Calculated properties

vacancy of S beside a vacancy of S across the layer in free-standing monolayer GeS (puckered) by rev-vdW-DF2 (remark: an unsure charge correction; such values missed their lab check) -> ε(-/2-) − E_v 1.69 eV, E_c − ε(-/2-) -0.03 eV, ε(-1/-2) − E_vac -3.47 eV
3C-carborundum, point defect Vac_Si, spin state with total moment 1 μB for defect charge +1 and 0 μB for defect charge 0 by HISS (remark: the same atoms are lower as another defect; may be a broken-symmetry spin state; the spin is unsure; this method missed its lab check) -> ε(+/0) − E_v 0.09 eV, E_c − ε(+/0) 2.66 eV
beta-trisilicon tetranitride, point defect Re_Si, N↑ − N↓ equivalent to 1 μB at q = -4 and 2 μB at q = -5, higher-lying local minimum at q = -5 by HSE06 (remark: one charge is never the lowest (negative U); an unsure charge correction; one charge would lose its carrier to a band) -> ε(4-/5-) − E_v 5.85 eV, E_c − ε(4-/5-) -0.09 eV
interstitial O in amorphous InGaZnO4 of low density (5.24 g/cm³), at a site where it rests at charge 0 as a peroxide ion, with O bonded to Zn at 1.96 Å, Zn at 2.10 Å, In at 2.23 Å, and O bonded to Zn at 2.01 Å, In at 2.32 Å by HSE06 (remark: a learned potential made the glass; not checked against measurements, and a related check on crystals missed; one site in one model) -> ε(0/2-) − E_v 1.70 eV
As substituting for S in free-standing monolayer 1T-SnS2 by r2SCAN+rVV10+SOC (remark: one charge is never the lowest in HSE06 (negative U); such values missed their lab check) -> ε(+/0) − E_v 0.86 eV, E_c − ε(+/0) 1.09 eV, ε(+1/0) − E_vac -6.25 eV, ε(0/-) − E_v 1.00 eV, E_c − ε(0/-) 0.96 eV, ε(0/-1) − E_vac -6.11 eV
substitutional Sn–S vacancy complex, with Sn at the W site, in freestanding monolayer 2H-WS2 by rev-vdW-DF2 (remark: such values missed their lab check) -> ε(-/2-) − E_v 2.01 eV, E_c − ε(-/2-) -0.14 eV, ε(-1/-2) − E_vac -3.92 eV
corundum (aluminum(III) oxide), point defect Zn_Al by r2SCAN with HSE06 band edges + a polaron self-interaction correction (remark: may be too deep; the host's gap may be too narrow; this method missed its lab check) -> ε(0/-) − E_v 2.03 eV, E_c − ε(0/-) 6.08 eV
zircon (ZrSiO4), point defect Zn_Zr by r2SCAN with HSE06 band edges + a polaron self-interaction correction (remark: a charge may not be stable; the host's gap may be too narrow; the carriers probably lie mostly on the host's atoms) -> ε(-/2-) − E_v 1.49 eV, E_c − ε(-/2-) 4.96 eV
2% biaxially compressed free-standing ML 2H-MoS2 containing one S_Mo defect by HSE06 (remark: such values missed their lab check) -> ε(+/0) − E_v 0.28 eV, E_c − ε(+/0) 2.22 eV, ε(+1/0) − E_vac -6.00 eV, ε(0/-) − E_v 1.49 eV, E_c − ε(0/-) 1.01 eV, ε(0/-1) − E_vac -4.79 eV
α-quartz SiO2 in P3221, Zn on Si's site, net spin 0 μB at charge 0 and 1 μB at charge -1 by HSE06 -> ε(0/-) − E_v 2.28 eV, E_c − ε(0/-) 5.55 eV
h-boron nitride, point defect Re_B by G0W0@r2SCAN + r2SCAN+rVV10 relaxation energies (remark: spin-orbit coupling matters here, and is left out; less sure for a partly filled d or f shell; the host's gap may be too narrow; not converged with the cell's size; not checked against measurements) -> ε(+/0) − E_v 2.62 eV, ε(0/-) − E_v 4.26 eV, ε(-/2-) − E_v 5.53 eV
zinc monoselenide, point defect As_Se by r2SCAN with HSE06 band edges + a polaron self-interaction correction (remark: may be too deep; the host's gap may be too narrow; this method missed its lab check) -> ε(0/-) − E_v 0.75 eV, E_c − ε(0/-) 1.67 eV [experimental value: ZnSe (F-43m): defect level above the valence band 110 meV (for As, acceptor), defect level above the valence band 110 meV (for As, acceptor, approximate value)]